Compound & Space group & System & Method & Remark & Result \\
\hline
wurtzite GaN & P63mc & O on N's site next to Sn on Ga's site & DFT-HSE06 & shallow levels aren't counted & highest stable charge 2 e; lowest stable charge 0 e \\
monoclinic HfO2 & P21/c & C on O's site next to interstitial H & DFT-HSE06 & C_O–H_i(+7) may not be converged; shallow levels aren't counted & highest stable charge 7 e \\
c-Si & - & S–B defect pair (SSi–BSi) & DFT-HSE06 & shallow levels aren't counted & highest stable charge 1 e; lowest stable charge 0 e \\
3C-SiC & F-43m & Cl on C's site & DFT-HSE06 & shallow levels aren't counted & highest stable charge 3 e; lowest stable charge 1 e \\
beta-Ga2O3 & C2/m & Sn on Ga's site next to a vacancy of Ga & DFT-HSE06 & Sn_Ga–v_Ga(+2) can rearrange into a lower defect; the host may rearrange around Sn_Ga–v_Ga(+2); Sn_Ga–v_Ga can rearrange into a lower defect; shallow levels aren't counted & highest stable charge 2 e \\